Calculated properties

Calculations on Ti$_{Hf}$ in o-HfO$_{2}$ (space group Pca2$_{1}$) (charge -2, spin 1, about C1 symmetry) with PBEsol on HSE06 geometries (remark: the electron may be partly the host's own) yield a net spin on all the Hf atoms of 0.24 electrons, a net spin on all the O atoms of 0.32 electrons and a net spin on all the Ti atoms of 1.45 electrons.